Rb₂AuH (Cmcm) by r2SCAN+rVV10 => bulk over shear modulus 1.88, longitudinal sound speed 2.32 km/s, transverse sound speed 1.29 km/s, mean sound speed 1.44 km/s, Debye temperature 135 K, minimum lattice thermal conductivity 0.27 W/(m K)
Sc₂Pt₂InAl₃ (Cm) by r²SCAN (remark: metallic, and in good metals electrons carry most of the heat) => bulk over shear modulus 2.07, longitudinal sound speed 5.03 km/s, transverse sound speed 2.73 km/s, mean sound speed 3.04 km/s, Debye temperature 346 K, minimum lattice thermal conductivity 0.85 W/(m K)
Mg₂Ag₈Sb (C2/m) by r²SCAN (remark: metallic, and in good metals electrons carry most of the heat) => bulk over shear modulus 3.48, longitudinal sound speed 3.70 km/s, transverse sound speed 1.69 km/s, mean sound speed 1.90 km/s, Debye temperature 215 K, minimum lattice thermal conductivity 0.57 W/(m K)
MgPd₅Ag₂ (I4/mmm) by r²SCAN (remark: metallic, and in good metals electrons carry most of the heat) => bulk over shear modulus 3.11, longitudinal sound speed 4.43 km/s, transverse sound speed 2.10 km/s, mean sound speed 2.37 km/s, Debye temperature 282 K, minimum lattice thermal conductivity 0.77 W/(m K)
In₂Rh₂O₇ (Fd3̄m) by r²SCAN => bulk over shear modulus 2.77, longitudinal sound speed 6.57 km/s, transverse sound speed 3.25 km/s, mean sound speed 3.64 km/s, Debye temperature 485 K, minimum lattice thermal conductivity 1.5 W/(m K)
Ca₂Ag₃AuAl₄ (P4̄m2) by r²SCAN (remark: metallic, and in good metals electrons carry most of the heat) => bulk over shear modulus 2.93, longitudinal sound speed 4.30 km/s, transverse sound speed 2.08 km/s, mean sound speed 2.34 km/s, Debye temperature 254 K, minimum lattice thermal conductivity 0.63 W/(m K)
PbTeO₄ (C2/c) by r²SCAN => bulk over shear modulus 1.45, longitudinal sound speed 4.76 km/s, transverse sound speed 2.85 km/s, mean sound speed 3.16 km/s, Debye temperature 395 K, minimum lattice thermal conductivity 1.0 W/(m K)
Y6AsP2S3 (C2/m) by r²SCAN (remark: metallic, and in good metals electrons carry most of the heat) => bulk over shear modulus 1.48, longitudinal sound speed 6.03 km/s, transverse sound speed 3.59 km/s, mean sound speed 3.98 km/s, Debye temperature 420 K, minimum lattice thermal conductivity 0.93 W/(m K)
MnAlW₂O₈ (Pc) by r2SCAN+U => bulk over shear modulus 2.21, longitudinal sound speed 6.32 km/s, transverse sound speed 3.36 km/s, mean sound speed 3.75 km/s, Debye temperature 507 K, minimum lattice thermal conductivity 1.5 W/(m K)
ScPO₄·2H₂O (P2₁/c) by r²SCAN => bulk over shear modulus 1.94, longitudinal sound speed 6.49 km/s, transverse sound speed 3.59 km/s, mean sound speed 4.00 km/s, Debye temperature 546 K, minimum lattice thermal conductivity 1.6 W/(m K)
CaAuBi (P63mc) by r2SCAN+rVV10 (remark: metallic, and in good metals electrons carry most of the heat) => bulk over shear modulus 2.22, longitudinal sound speed 3.17 km/s, transverse sound speed 1.68 km/s, mean sound speed 1.88 km/s, Debye temperature 190 K, minimum lattice thermal conductivity 0.42 W/(m K)
Mn₃Co (P4/mmm) by r²SCAN (remark: metallic, and in good metals electrons carry most of the heat) => bulk over shear modulus 1.40, longitudinal sound speed 5.49 km/s, transverse sound speed 3.32 km/s, mean sound speed 3.67 km/s, Debye temperature 463 K, minimum lattice thermal conductivity 1.2 W/(m K)
MnCo₄Ni₄ (I4/mmm) by r²SCAN (remark: metallic, and in good metals electrons carry most of the heat) => bulk over shear modulus 2.20, longitudinal sound speed 6.02 km/s, transverse sound speed 3.20 km/s, mean sound speed 3.58 km/s, Debye temperature 480 K, minimum lattice thermal conductivity 1.4 W/(m K)
RuIrSi₂ (Cm) by r²SCAN (remark: metallic, and in good metals electrons carry most of the heat) => bulk over shear modulus 2.27, longitudinal sound speed 6.10 km/s, transverse sound speed 3.21 km/s, mean sound speed 3.59 km/s, Debye temperature 456 K, minimum lattice thermal conductivity 1.3 W/(m K)
Cd2Zn2Te3Se (C2) by r2SCAN+rVV10 => bulk over shear modulus 2.63, longitudinal sound speed 3.63 km/s, transverse sound speed 1.82 km/s, mean sound speed 2.04 km/s, Debye temperature 197 K, minimum lattice thermal conductivity 0.42 W/(m K)
CaMgNi₂Ge₂ (P3̄m1) by r²SCAN (remark: metallic, and in good metals electrons carry most of the heat) => bulk over shear modulus 1.68, longitudinal sound speed 5.27 km/s, transverse sound speed 3.04 km/s, mean sound speed 3.37 km/s, Debye temperature 391 K, minimum lattice thermal conductivity 0.96 W/(m K)